orthorhombic MnTlCl3 (space group Pnma), (010) facet, 3.8 Å film; hybrid DFT (HSE06); surface formation energy: 0.1 J m⁻²
monoclinic Sn4ZrS2Se8 (space group Cm); r²SCAN+D3(BJ)+SOC (remark: doubtful: it includes the strain energy of another functional's geometry); ΔEf: -0.7 eV per atom
Hg2Zn3Te5 (space group Cm), (010) surface, 4.4 Å film; HSEsol; ionization potential (IP): 5.8 eV
tetragonal Ga2SiTe (space group I-42d), arsenic substituting for silicon, 1 in 8; DFT (r2SCAN); substitution energy: 0.0 eV
orthorhombic ordered W0.5Mo0.5S1.5Se0.5 (space group Imm2), iron substituting for molybdenum (site 1 of 2), 1 in 4; BEEF-vdW; net spin magnetic moment per cell: 2.009 Bohr magnetons; maximum spin magnetic moment on a single atom: 1.901 Bohr magnetons
Cs2AgNbS4 (space group Fddd), (010) surface, 10.6 Å film; PET-MAD-S 1.6+D3(BJ) (machine-learned potential); surface formation energy: 0.3 J m⁻²
LaIrO4 (space group P21/c), (001) surface, 7.4 Å film; BLYP; work function: 4.0 eV
tetragonal Ni2MgSi2 (space group I4/mmm); DFT (r2SCAN); ΔEf: -0.4 eV per atom
CdZnSSe (space group Pmn21), (100) surface, 14.2 Å film; HISS; electron affinity: 3.8 eV
orthorhombic SnAuSb2 (space group Cmmm), (100) facet, 11.8 Å film; DFT (PBEsol); surface formation energy: 0.3 J m⁻²
rhombohedral SiP (space group R3m), isolated sheet, 2 layers; rVV10 (remark: doubtful: two programs disagree under rVV10); hole effective mass (harmonic mean over directions): 4.411 m_0
rhombohedral RuLiO3 (space group R-3c), sodium substituting for lithium, 1 in 8; PBEsol+DMFT; highest long-lived on-site d-electron moment in the paramagnetic (PM) phase: 0.973 Bohr magnetons; maximum instantaneous local moment of a d shell: 1.917 Bohr magnetons
rhombohedral Mo3V3Sb2 (space group R32), tungsten substituting for molybdenum, 1 in 12; DFT (PBEsol); mean density of states in a window of roughly ±0.4 eV centred on EF: 0.622 states/eV per atom
USb (space group Fm-3m); DFT (LDA); mean density of states in a window of roughly ±0.2 eV centred on EF: 4.047 states/eV per atom; Fermi velocity averaged over the Fermi surface: 0.881 10⁵ m/s; DOS spin polarization near EF: 83.86 %; maximum spin magnetic moment on a single atom: 2.145 Bohr magnetons; vs measured: ordered moment 2.82 μB (for U, antiferromagnetic)
hexagonal YMg6Ca2 (space group P6/mmm), neutral magnesium-site vacancy, 27-atom cell, from the pure elements; DFT (LDA) (remark: doubtful: it includes the strain energy of another functional's geometry); energy of formation: 1.3 eV
orthorhombic Co3Si (space group Pmmn); DFT (r2SCAN); lattice constant a: 4.010 Å; cell parameter along the b axis: 4.880 Å; lattice parameter c: 4.314 Å; theoretical density: 8.060 g/cm³; mean NN distance: 2.420 Å; minimum nearest-neighbour distance: 2.419 Å
monoclinic CoBaTe2O8 (space group C2/m), (100) facet, 8.5 Å film; hybrid DFT (HSE06); mean NN distance: 1.852 Å; film thickness (nucleus to nucleus): 7.523 Å; minimum nearest-neighbour distance: 1.579 Å
trigonal Ga2CrNb6 (space group P31m), germanium substituting for gallium, 1 in 6; hybrid DFT (HSE06); substitution energy: -0.8 eV
tetragonal ordered Hf0.25Zr0.75N (space group P4/mmm), fluorine substituting for nitrogen (next to 6 Zr), 1 in 16; hybrid DFT (HSE06); mean density of states in a window of roughly ±0.4 eV centred on EF: 0.300 states/eV per atom
monoclinic Ni2TaTe3 (space group P21/m); HSE06+D3(BJ) (remark: doubtful: it includes the strain energy of another functional's geometry); ΔEf: -0.4 eV per atom
monoclinic IrAsTe (space group P21/c), (001) facet, 12.4 Å film; DFT (r2SCAN); theoretical direct gap Eg,dir: 0.406 eV
tetragonal PdMg2 (space group I4/mcm), (100) facet, 9.5 Å film; mBEEF; work function: 3.5 eV
GdYPd6In (space group P3m1); DFT (r2SCAN); total magnetic moment per atom: 0.8 μB/atom
rhombohedral CdK4Br6 (space group R-3c), neutral bromine-site vacancy, 44-atom cell; DFT (PBEsol); theoretical maximum bandgap in the neighbourhood of the Fermi energy: 2.368 eV; theoretical energy separation between the highest filled and lowest empty states: 0.313 eV
tetragonal NbTa2Ge2 (space group P4/mbm), (100) facet, 6.8 Å film; DFT (LDA) (remark: doubtful: it includes the strain energy of another functional's geometry); surface formation energy: 2.5 J m⁻²
tetragonal Al2AgV (space group P4/mmm), neutral silver-on-vanadium antisite defect, 32-atom cell, from the pure elements; DFT (r2SCAN); energy of formation: 1.1 eV
monoclinic Ta2Hf3Se10 (space group C2/m); r²SCAN+D3(BJ); mean density of states in a window of roughly ±0.4 eV centred on EF: 0.282 states/eV per atom
monoclinic GaAl5S6 (space group Cm); r²SCAN+D3(BJ) (remark: doubtful); lattice constant a: 16.08 Å
hexagonal AlCrTiC (space group P-6m2), (11-20) facet, 4.4 Å film; r²SCAN+rVV10; surface formation energy: 2.7 J m⁻²
orthorhombic ordered Hg0.5Zn0.5S (space group Pna21), (100) facet, 10.2 Å film; DFT (PBEsol); electron affinity: 4.6 eV
tetragonal CoTa8 (space group I4/mmm), (110) facet, 6.8 Å film; N12; mean density of states in a window of roughly ±0.2 eV centred on EF: 1.232 states/eV per atom
trigonal ordered CdSe0.75Te0.25 (space group P3m1); AM05; theoretical energy separation between the highest filled and lowest empty states: 0.038 eV